Formula; Symmetry; Case; Functional; Mean distance from Si to 4 As neighbours (for the defect's Si, 64-site cell, one k-point) [Å]; Net spin moment [μB]
CuAu-I ordered InGaAs2; P-4m2; Si on In's site, In and Ga in alternate (001) planes (the real alloy is mostly random), charge +1, D2d symmetry; r2SCAN; 2.419; 0